Calculated properties

With DFT-r2SCAN, we obtain for Cs3SrSiSe2S2I (P21/c) a theoretical density of 3.88 g cm⁻³, a formation energy with respect to competing phases of 30 meV per atom and a cohesion energy of 3.65 eV/atom.

Calculations on ThNiSn (P63mc) with DFT-r2SCAN yield a theoretical density of 9.71 g cm⁻³, a formation energy with respect to competing phases of 45 meV per atom and a cohesion energy of 5.30 eV/atom.